First-principles data

compound, space group, method, result
Sr3PdSn3Ge2, No. 189, DFT-r2SCAN, quadrupole coupling size (Pd) 14.1 MHz; highest NQR line (Pd) 4.22 MHz; field gradient Vzz (Sn) -13.8 ×10²¹ V/m²; field gradient's asymmetry (Sn) 0.27; field gradient Vzz (Ge) -19.5 ×10²¹ V/m²; field gradient's asymmetry (Ge) 0.00
ZrZn2In, No. 123, DFT-r2SCAN, quadrupole coupling size (Zn) 15.2 MHz; highest NQR line (Zn) 4.54 MHz; field gradient Vzz (In) 15.2 ×10²¹ V/m²; field gradient's asymmetry (In) 0.00; quadrupole coupling size (In) 283 MHz; highest NQR line (In) 47.2 MHz
Sr2MnScSe5, No. 36, r²SCAN+rVV10, quadrupole coupling size (Sc) 5.44 MHz; highest NQR line (Sc) 1.06 MHz
Zr2NiAs, No. 38, DFT-r2SCAN, quadrupole coupling size (As) 24.2 MHz; highest NQR line (As) 13.5 MHz
BiSb, No. 10, r²SCAN+rVV10, quadrupole coupling size (Sb) 98.4 MHz; highest NQR line (Sb) 26.7 MHz
Au7Zn2Al, No. 15, DFT-r2SCAN, quadrupole coupling size (Al) 3.80 MHz; highest NQR line (Al) 1.05 MHz
ScCoBN, No. 129, DFT-r2SCAN, quadrupole coupling size (Co) 42.3 MHz; highest NQR line (Co) 9.06 MHz; field gradient Vzz (B) -0.83 ×10²¹ V/m²; field gradient's asymmetry (B) 0.00; quadrupole coupling size (B) 0.813 MHz; highest NQR line (B) 0.407 MHz
BaCaMgSbAs, No. 36, r²SCAN+rVV10, quadrupole coupling size (Ca) 1.47 MHz; highest NQR line (Ca) 0.301 MHz; field gradient Vzz (Mg) 0.78 ×10²¹ V/m²; field gradient's asymmetry (Mg) 0.48; quadrupole coupling size (Mg) 3.75 MHz; highest NQR line (Mg) 1.08 MHz
BiAsN, No. 12, r²SCAN+rVV10, quadrupole coupling size (As) 8.57 MHz; highest NQR line (As) 4.66 MHz; field gradient Vzz (N) -11.3 ×10²¹ V/m²; field gradient's asymmetry (N) 0.02; quadrupole coupling size (N) 5.58 MHz; highest NQR line (N) 4.22 MHz
CuCrTeO6, No. 102, r²SCAN+U, quadrupole coupling size (Cr) 3.35 MHz; highest NQR line (Cr) 1.72 MHz; field gradient Vzz (Te) -2.13 ×10²¹ V/m²; field gradient's asymmetry (Te) 0.76
ScNi, No. 62, DFT-r2SCAN, quadrupole coupling size (Ni) 16.8 MHz; highest NQR line (Ni) 8.47 MHz
Sc2MgPd2Zn2, No. 12, DFT-r2SCAN, quadrupole coupling size (Mg) 14.1 MHz; highest NQR line (Mg) 4.17 MHz; field gradient Vzz (Pd) 7.72 ×10²¹ V/m²; field gradient's asymmetry (Pd) 0.46; quadrupole coupling size (Pd) 123 MHz; highest NQR line (Pd) 35.6 MHz
Bi2Ge2Se5, P-3m1, r²SCAN+rVV10, quadrupole coupling size (Ge) 0.781 MHz; highest NQR line (Ge) 0.130 MHz
Na2Lu2B2TeO10, No. 14, DFT-r2SCAN, quadrupole coupling size (Lu) 817 MHz; highest NQR line (Lu) 171 MHz; field gradient Vzz (B) 2.69 ×10²¹ V/m²; field gradient's asymmetry (B) 0.41; quadrupole coupling size (B) 2.64 MHz; highest NQR line (B) 1.36 MHz
Ta3Ru4Ga, No. 123, DFT-r2SCAN, quadrupole coupling size (Ga) 3.26 MHz; highest NQR line (Ga) 1.63 MHz
KMoCl6, Cm, r²SCAN+U+rVV10, quadrupole coupling size (Mo) 5.79 MHz; highest NQR line (Mo) 1.74 MHz